Within r2SCAN+rVV10, the (100) surface of WRuNi2 (I-4m2) (5.5 Å film) is found to have an E_surf of 3.52 J m⁻².

The (001) facet of RhNbO₄ (P2/c) (10.2-Å-thick slab) was studied in MACE-MPA-0 (machine-learned potential), where its E_surf equals 0.99 J m⁻².

The (110) facet of MgAu₂Bi (P4/mmm) (12.1-Å-thick slab) was studied in DFT-r2SCAN, where its E_surf equals 0.59 J m⁻².

Within DFT-r2SCAN, the (110) facet of Rh₃Ni (Pmmm) (8.6-Å-thick slab) is found to have an E_surf of 2.20 J m⁻².